Relaxed structures from a DFT study of As on N's site at the perfect basal screw dislocation in GaN (P63mc)

They can include metastable forms and reference structures, such as a clean host or a free molecule. Learned potentials proposed many of the starting structures, and made any amorphous part.

The defect in the dipole's cell (AsGa288N287, charge +2), relaxed in r2SCAN:
576
Lattice="16.6421 -15.5336 1.5917 16.5744 15.5336 -1.592 0 0 12.7345" pbc="T T T"
N 23.269 7.472 -0.762
Ga 10.376 8.065 -0.605
Ga 21.429 8.103 -0.565
N 21.431 4.898 -0.477
N 12.213 7.446 -0.463
N 21.436 10.049 -0.52
Ga 12.223 10.665 -0.463
Ga 12.226 5.493 -0.413
Ga 17.747 5.508 -0.352
N 17.746 7.455 -0.431
Ga 15.905 8.089 -0.405
N 15.905 10.038 -0.395
Ga 17.744 10.68 -0.405
N 15.914 4.862 -0.324
N 17.736 12.629 -0.322
Ga 15.901 13.264 -0.285
N 12.206 2.264 -0.188
N 17.736 2.27 -0.164
Ga 15.896 2.914 -0.158
Ga 23.05 0.473 0.044
N 15.927 -0.318 0.142
Ga 17.75 0.326 0.122
N 21.34 -0.329 0.165
Ga 12.236 0.319 0.178
N 3.86 2.276 0.214
Ga 29.756 2.92 0.18
Ga 15.921 -2.268 0.309
N 26.036 2.288 0.282
N 12.244 -2.909 0.385
N 17.766 -2.903 0.353
N 10.427 -0.318 0.373
Ga 10.41 -2.261 0.521
Ga 21.429 -2.267 0.459
Ga 26.08 5.561 0.549
N 10.403 -5.479 0.624
Ga 7.611 2.903 0.569
N 7.614 4.857 0.628
Ga 23.291 -4.894 0.692
N 23.294 -2.873 0.729
Ga 24.279 3.046 0.703
N 24.241 4.949 0.824
Ga 24.206 8.113 0.816
Ga 6.699 -4.838 0.904
N 6.689 -2.887 0.948
N 27.02 -5.507 0.981
Ga 9.445 5.484 0.979
N 9.431 7.448 0.974
N 20.509 7.463 1.048
Ga 27.024 -2.257 1.112
Ga 20.508 5.522 1.13
Ga 13.143 8.082 1.134
N 13.142 10.035 1.133
Ga 20.506 10.686 1.091
N 28.844 -2.915 1.239
Ga 4.854 -2.267 1.164
N 9.393 2.252 1.245
N 13.153 4.858 1.2
N 18.681 4.866 1.244
N 14.981 7.451 1.187
Ga 18.666 8.098 1.152
N 18.668 10.045 1.176
Ga 14.984 10.673 1.199
N 27.017 -0.312 1.292
Ga 6.643 0.353 1.315
N 20.503 2.261 1.311
Ga 14.986 5.501 1.253
N 14.972 12.624 1.291
Ga 18.661 13.268 1.277
N 4.838 -0.317 1.391
Ga 28.866 0.324 1.432
N 14.969 2.269 1.446
Ga 13.135 2.91 1.393
Ga 18.657 2.917 1.401
N 32.536 -0.32 1.473
Ga 1.152 0.327 1.488
N 15.005 -13.264 1.724
Ga 14.99 0.323 1.71
Ga 18.68 -12.614 1.757
N 13.171 -0.32 1.785
N 18.698 -0.314 1.754
Ga 20.524 0.335 1.789
N 28.819 2.271 1.763
Ga 4.795 2.925 1.847
N 18.695 -10.663 1.918
Ga 15.017 -10.027 1.913
N 15.005 -2.908 1.914
Ga 18.683 -2.267 1.938
Ga 27.019 2.978 1.88
N 13.179 -10.668 1.961
Ga 20.53 -10.028 2.012
N 15.005 -8.079 1.99
Ga 13.169 -7.434 2.042
Ga 18.687 -7.443 2.021
N 18.697 -5.487 2.018
Ga 15.003 -4.856 1.995
Ga 13.165 -2.267 1.952
Ga 9.442 0.321 1.956
N 6.59 2.246 2.031
N 20.528 -8.075 2.117
N 13.167 -5.49 2.063
Ga 20.529 -4.854 2.112
N 20.539 -2.889 2.07
N 27.001 4.903 2.106
N 9.476 -8.042 2.19
Ga 9.473 -4.84 2.232
N 9.462 -2.893 2.152
Ga 6.662 5.484 2.21
Ga 24.237 -7.458 2.334
N 24.239 -5.459 2.335
As 23.956 0.556 2.271
Ga 24.22 -2.647 2.372
N 23.387 2.427 2.396
N 23.276 7.473 2.429
N 7.634 -5.475 2.473
Ga 7.638 -2.25 2.531
Ga 23.295 5.537 2.459
Ga 26.116 -4.907 2.569
N 10.391 4.852 2.606
Ga 10.377 8.06 2.583
Ga 21.436 8.108 2.623
N 26.073 -2.902 2.675
N 21.47 4.866 2.711
N 12.215 7.445 2.719
N 17.744 7.456 2.75
N 21.437 10.052 2.665
Ga 12.226 10.664 2.723
N 3.922 -2.898 2.756
N 7.686 -0.308 2.753
Ga 10.378 2.905 2.834
Ga 21.447 2.928 2.824
Ga 12.226 5.492 2.77
Ga 17.742 5.511 2.826
Ga 15.904 8.09 2.777
N 15.905 10.039 2.786
Ga 17.744 10.679 2.779
Ga 29.784 -2.27 2.852
N 15.911 4.864 2.856
N 17.736 12.629 2.86
Ga 15.901 13.264 2.898
N 29.776 -0.318 3.021
Ga 3.902 0.34 3.032
Ga 26.248 0.477 2.954
N 12.205 2.264 2.995
N 17.72 2.27 3.01
Ga 15.886 2.917 3.02
N 2.077 -0.317 3.053
Ga 31.615 0.323 3.08
N 17.757 -13.261 3.326
Ga 15.93 -12.618 3.331
N 15.917 -0.321 3.321
Ga 17.731 0.329 3.298
Ga 12.235 0.319 3.361
N 3.86 2.275 3.397
Ga 29.753 2.921 3.371
N 15.934 -10.669 3.494
Ga 17.771 -10.028 3.515
N 17.763 -2.908 3.531
Ga 15.919 -2.27 3.491
N 26.131 2.374 3.533
N 21.463 -10.654 3.605
Ga 12.27 -10.008 3.574
N 12.245 -8.066 3.642
N 17.766 -8.077 3.603
Ga 15.925 -7.443 3.584
N 15.927 -5.493 3.589
Ga 17.761 -4.861 3.599
N 12.244 -2.909 3.568
N 10.426 -0.318 3.556
N 21.409 -0.325 3.557
Ga 21.452 -7.463 3.727
N 21.455 -5.5 3.722
Ga 12.244 -4.852 3.66
Ga 10.409 -2.261 3.706
Ga 21.433 -2.265 3.686
Ga 10.409 -7.418 3.775
N 10.404 -5.476 3.813
Ga 7.609 2.901 3.751
N 7.613 4.855 3.81
Ga 26.091 5.537 3.753
N 23.301 -8.083 3.902
Ga 23.283 -4.923 3.945
N 23.279 -2.919 3.972
Ga 24.325 3.019 3.976
N 24.248 4.924 4.035
Ga 24.209 8.102 4.011
Ga 6.702 -4.837 4.091
N 6.69 -2.886 4.133
N 27.025 -5.513 4.167
Ga 9.447 5.476 4.163
N 9.438 7.433 4.159
N 20.509 7.453 4.225
Ga 4.854 -2.267 4.349
Ga 27.032 -2.263 4.324
Ga 20.509 5.51 4.304
Ga 13.143 8.079 4.318
Ga 18.667 8.093 4.335
N 13.144 10.031 4.315
Ga 20.506 10.684 4.276
N 28.852 -2.916 4.417
N 9.392 2.252 4.427
N 13.152 4.857 4.382
N 18.672 4.875 4.421
Ga 14.985 5.502 4.436
N 14.982 7.451 4.37
N 18.668 10.041 4.359
Ga 14.986 10.67 4.383
N 27.054 -0.313 4.507
Ga 6.643 0.351 4.498
Ga 23.081 0.383 4.46
N 20.45 2.264 4.468
N 14.979 12.62 4.475
Ga 18.66 13.267 4.461
N 4.837 -0.318 4.574
Ga 28.892 0.326 4.65
N 14.968 2.269 4.629
Ga 13.133 2.909 4.577
Ga 18.627 2.935 4.571
N 32.535 -0.32 4.654
Ga 1.152 0.326 4.671
N 15.004 -13.263 4.908
Ga 18.679 -12.615 4.94
Ga 14.986 0.322 4.893
N 13.168 -0.321 4.968
N 18.615 -0.334 4.952
Ga 20.376 0.353 4.982
N 28.846 2.266 4.968
Ga 4.794 2.921 5.03
N 13.174 -10.668 5.149
N 18.693 -10.664 5.101
Ga 15.016 -10.029 5.1
N 15.003 -2.909 5.097
Ga 13.163 -2.269 5.136
Ga 18.663 -2.287 5.128
Ga 9.441 0.32 5.139
Ga 27.045 2.951 5.13
Ga 20.529 -10.032 5.197
N 15.005 -8.081 5.175
Ga 18.683 -7.451 5.207
Ga 13.169 -7.436 5.231
N 13.166 -5.491 5.248
N 18.683 -5.498 5.203
Ga 15.002 -4.858 5.179
N 6.59 2.244 5.215
N 20.526 -8.08 5.303
Ga 20.515 -4.881 5.301
N 9.461 -2.898 5.337
N 20.509 -2.924 5.259
N 27.004 4.879 5.325
N 9.478 -8.06 5.378
Ga 9.472 -4.845 5.42
Ga 6.662 5.475 5.396
Ga 24.242 -7.479 5.526
N 24.252 -5.512 5.528
N 23.204 2.191 5.482
Ga 24.29 -2.376 5.588
N 24.345 -0.445 5.649
N 23.273 7.446 5.619
N 7.634 -5.484 5.66
Ga 7.638 -2.251 5.716
Ga 23.277 5.503 5.655
Ga 26.106 -4.902 5.759
N 10.392 4.848 5.792
Ga 10.378 8.053 5.769
Ga 21.434 8.094 5.806
N 21.437 10.041 5.847
N 26.111 -2.953 5.866
N 3.922 -2.901 5.94
N 7.685 -0.309 5.937
N 21.444 4.862 5.89
N 12.218 7.44 5.903
N 17.744 7.456 5.934
Ga 12.226 10.652 5.908
Ga 29.791 -2.281 6.041
Ga 10.377 2.902 6.019
Ga 21.415 2.921 5.979
N 15.909 4.864 6.039
Ga 12.226 5.489 5.953
Ga 17.742 5.511 6.012
Ga 15.904 8.088 5.962
N 15.905 10.037 5.972
Ga 17.745 10.677 5.963
N 17.738 12.626 6.045
Ga 26.11 0.306 6.122
Ga 15.903 13.26 6.084
N 2.077 -0.318 6.237
N 29.797 -0.332 6.217
Ga 3.902 0.338 6.216
N 12.204 2.262 6.179
N 17.718 2.272 6.194
Ga 15.883 2.918 6.205
Ga 31.626 0.319 6.27
N 17.758 -13.262 6.51
Ga 15.93 -12.62 6.517
N 15.899 -0.323 6.513
Ga 12.231 0.318 6.544
Ga 17.705 0.332 6.506
N 21.491 -0.356 6.64
N 3.86 2.273 6.582
Ga 29.767 2.915 6.568
N 15.933 -10.672 6.679
Ga 17.77 -10.032 6.7
N 17.751 -2.914 6.722
Ga 15.91 -2.273 6.679
N 10.424 -0.32 6.739
N 26.019 2.225 6.674
N 21.461 -10.66 6.789
Ga 12.268 -10.016 6.771
N 12.242 -8.074 6.828
N 17.764 -8.082 6.79
Ga 15.924 -7.447 6.77
N 15.922 -5.497 6.775
Ga 12.24 -4.859 6.846
Ga 17.756 -4.867 6.787
N 12.241 -2.915 6.752
Ga 21.458 -7.466 6.912
N 21.461 -5.508 6.904
Ga 10.408 -2.263 6.889
Ga 21.436 -2.337 6.854
Ga 7.61 2.898 6.936
Ga 26.042 5.485 6.942
Ga 10.401 -7.438 6.969
N 10.401 -5.492 7.001
N 7.615 4.849 6.996
N 23.3 -8.1 7.091
Ga 23.3 -4.908 7.108
N 23.29 -2.945 7.139
Ga 24.199 2.807 7.107
Ga 23.306 -0.018 7.162
N 24.2 4.767 7.206
Ga 24.202 8.096 7.193
Ga 6.7 -4.841 7.275
N 6.689 -2.89 7.317
Ga 9.448 5.474 7.348
N 9.438 7.429 7.347
N 27.028 -5.528 7.354
N 20.506 7.448 7.41
Ga 4.854 -2.269 7.533
Ga 27.043 -2.299 7.508
Ga 20.503 5.503 7.489
Ga 13.143 8.075 7.503
Ga 18.667 8.092 7.519
N 13.145 10.025 7.503
N 18.669 10.04 7.544
Ga 20.507 10.679 7.459
N 28.868 -2.932 7.607
N 9.394 2.249 7.613
N 20.476 2.253 7.641
N 13.151 4.856 7.567
N 18.67 4.868 7.605
Ga 14.984 5.5 7.621
N 14.983 7.449 7.554
Ga 14.985 10.669 7.568
Ga 18.662 13.265 7.645
N 27.059 -0.349 7.682
Ga 6.643 0.35 7.682
N 14.98 12.618 7.661
N 4.837 -0.319 7.759
N 32.542 -0.325 7.843
Ga 28.874 0.313 7.822
N 14.965 2.269 7.813
Ga 13.131 2.91 7.761
Ga 18.646 2.923 7.752
Ga 1.155 0.325 7.857
N 15.015 -13.268 8.099
Ga 18.681 -12.617 8.125
N 18.675 -0.326 8.105
Ga 14.972 0.322 8.081
Ga 20.483 0.336 8.129
N 28.81 2.26 8.136
N 13.159 -0.324 8.153
Ga 4.795 2.921 8.215
N 13.181 -10.674 8.338
N 18.694 -10.666 8.286
Ga 15.018 -10.031 8.286
N 14.996 -2.913 8.283
Ga 13.159 -2.271 8.321
Ga 18.672 -2.28 8.304
Ga 9.442 0.32 8.323
Ga 26.98 2.903 8.278
Ga 20.53 -10.034 8.38
N 15.004 -8.083 8.361
Ga 18.686 -7.453 8.39
Ga 13.166 -7.442 8.417
N 13.164 -5.497 8.434
N 18.686 -5.501 8.386
Ga 14.999 -4.861 8.364
N 20.511 -2.926 8.441
N 6.59 2.242 8.401
N 20.527 -8.084 8.487
Ga 20.522 -4.884 8.482
N 9.461 -2.899 8.521
N 26.983 4.843 8.494
N 9.456 -8.099 8.566
Ga 9.47 -4.846 8.602
Ga 6.663 5.475 8.579
Ga 24.242 -7.479 8.707
N 24.252 -5.518 8.708
N 24.361 -0.463 8.672
N 7.633 -5.49 8.842
Ga 24.282 -2.398 8.765
Ga 23.271 5.472 8.821
N 23.274 7.425 8.793
Ga 26.105 -4.912 8.941
Ga 7.638 -2.251 8.899
N 23.191 2.135 8.898
N 10.393 4.847 8.978
Ga 10.377 8.058 8.954
Ga 21.437 8.089 8.985
N 21.44 10.038 9.03
N 26.109 -2.964 9.057
N 3.923 -2.904 9.124
N 7.687 -0.31 9.121
N 21.435 4.851 9.076
Ga 12.227 5.49 9.139
N 12.217 7.441 9.09
N 17.743 7.454 9.117
Ga 15.903 8.088 9.146
Ga 12.224 10.654 9.092
Ga 17.744 10.677 9.146
Ga 29.791 -2.281 9.225
Ga 10.379 2.902 9.204
Ga 21.406 2.904 9.193
N 15.908 4.863 9.223
Ga 17.739 5.508 9.193
N 15.905 10.037 9.156
N 17.737 12.627 9.229
Ga 26.109 0.289 9.285
Ga 15.902 13.262 9.267
N 2.08 -0.32 9.422
N 29.791 -0.331 9.396
Ga 3.903 0.338 9.401
N 12.207 2.263 9.366
N 17.721 2.268 9.37
Ga 15.886 2.916 9.386
Ga 31.62 0.319 9.451
N 17.763 -13.263 9.696
Ga 15.937 -12.621 9.703
N 15.907 -0.323 9.683
Ga 12.234 0.319 9.732
Ga 17.72 0.326 9.656
Ga 29.752 2.914 9.734
N 21.446 -0.338 9.779
N 3.862 2.274 9.767
N 15.937 -10.672 9.864
Ga 12.249 -10.032 9.945
Ga 17.773 -10.031 9.884
N 12.241 -2.914 9.938
N 17.753 -2.914 9.897
Ga 15.913 -2.273 9.858
N 10.425 -0.319 9.925
N 26.017 2.226 9.861
N 21.462 -10.66 9.974
N 12.233 -8.084 10.01
N 17.765 -8.081 9.974
Ga 15.925 -7.446 9.953
N 15.924 -5.497 9.958
Ga 12.239 -4.86 10.029
Ga 17.757 -4.865 9.966
Ga 21.451 -2.298 10.025
Ga 23.249 0.318 9.965
Ga 21.459 -7.465 10.094
Ga 10.396 -7.442 10.141
N 21.462 -5.51 10.086
Ga 10.409 -2.262 10.073
Ga 7.611 2.901 10.121
Ga 26.056 5.51 10.115
N 10.4 -5.495 10.179
N 7.614 4.853 10.181
N 23.301 -8.1 10.275
Ga 23.298 -4.898 10.276
N 23.28 -2.944 10.312
Ga 24.229 2.917 10.329
N 24.219 4.847 10.399
Ga 24.203 8.1 10.364
N 27.024 -5.522 10.547
Ga 6.699 -4.839 10.456
N 6.689 -2.889 10.5
Ga 9.448 5.476 10.531
N 9.435 7.432 10.529
N 20.504 7.458 10.591
Ga 20.506 10.681 10.64
Ga 4.854 -2.268 10.716
Ga 27.04 -2.29 10.685
Ga 20.495 5.516 10.665
N 14.983 7.449 10.739
Ga 13.144 8.078 10.687
Ga 18.664 8.095 10.701
N 13.145 10.03 10.688
N 18.667 10.042 10.727
N 28.863 -2.929 10.792
N 9.394 2.251 10.797
N 20.451 2.263 10.844
N 13.154 4.857 10.753
N 18.665 4.87 10.788
Ga 14.988 5.499 10.806
Ga 14.985 10.67 10.751
N 14.976 12.621 10.845
Ga 18.661 13.267 10.828
N 4.838 -0.319 10.943
N 27.05 -0.34 10.862
Ga 6.644 0.352 10.866
Ga 13.139 2.909 10.947
Ga 18.629 2.926 10.937
N 32.54 -0.322 11.025
Ga 1.153 0.326 11.039
Ga 28.867 0.316 10.999
N 14.976 2.269 11
N 15.005 -13.267 11.275
Ga 18.683 -12.615 11.31
N 13.173 -0.32 11.338
N 18.634 -0.332 11.27
Ga 14.994 0.322 11.264
Ga 20.421 0.336 11.266
N 28.822 2.263 11.314
Ga 4.796 2.924 11.399
Ga 27.009 2.928 11.436
N 13.176 -10.674 11.513
N 18.696 -10.664 11.471
Ga 15.014 -10.03 11.465
N 15.003 -8.082 11.543
Ga 15.002 -4.858 11.547
N 15.004 -2.909 11.467
Ga 13.165 -2.268 11.503
Ga 18.67 -2.28 11.479
Ga 9.442 0.321 11.508
Ga 20.532 -10.029 11.565
Ga 13.165 -7.441 11.594
Ga 18.686 -7.447 11.573
N 13.166 -5.495 11.614
N 18.687 -5.495 11.569
N 20.515 -2.918 11.609
N 24.302 -0.332 11.645
N 6.591 2.244 11.585
N 9.464 -8.08 11.746
N 20.528 -8.077 11.672
Ga 20.52 -4.871 11.652
N 9.461 -2.897 11.703
N 26.998 4.868 11.665
Ga 9.47 -4.843 11.781
Ga 6.663 5.484 11.763
Ga 24.242 -7.474 11.885
N 24.25 -5.509 11.882
Ga 24.26 -2.268 11.872
N 7.634 -5.486 12.021
Ga 23.265 5.535 11.997
Ga 26.09 -4.876 12.115
Ga 7.639 -2.25 12.082
N 23.178 2.301 12.05
N 26.07 -2.917 12.232
N 10.392 4.851 12.162
N 3.922 -2.902 12.306
N 7.687 -0.308 12.304
Ga 29.787 -2.278 12.407
Ga 26.056 0.351 12.43
Ga 10.379 2.905 12.387
Ga 21.379 2.968 12.369
N 2.078 -0.317 12.605
N 29.789 -0.327 12.574
Ga 3.902 0.34 12.584
Ga 31.619 0.322 12.632
N 17.758 -13.261 12.877
Ga 15.931 -12.619 12.882
N 15.935 -10.67 13.044
Ga 12.261 -10.02 13.123
Ga 17.771 -10.028 13.066
Ga 15.926 -7.443 13.135
N 15.929 -5.492 13.141
N 21.464 -10.655 13.158
N 12.24 -8.074 13.192
N 17.766 -8.077 13.157
Ga 12.243 -4.853 13.21
Ga 17.763 -4.857 13.152
Ga 21.457 -7.455 13.277
Ga 10.405 -7.421 13.318
N 21.46 -5.488 13.269
N 23.3 -8.085 13.458
